Calculated properties

r²SCAN predicts that Bi2F9O6Y5 (space group C2, no. 5) has a net spin moment of 0.00 Bohr magnetons per atom.
r²SCAN+rVV10 gives BiAsO4 (space group C2/c) a net spin moment of 0.00 Bohr magnetons per atom.